Calculated properties

crystal & system & theory & breaking O–O bond length in the transition state [Å] & absolute value of the transition-state imaginary frequency, frozen slab [1/cm] & q$_{Bader}$(ads) at the TS [e] & E$_{ZPE}$(TS) − E$_{ZPE}$(IS) [eV] \\
\hline
H$_{2}$O$_{2}$* decomposition to 2 OH* on the (111) surface of rhodium already carrying 1.9 cyclopentadienyl (Cp) groups per square nanometer & 1.57 nm² cell & rev-vdW-DF2 & 1.62 & 325 & -0.21 & -0.03 \\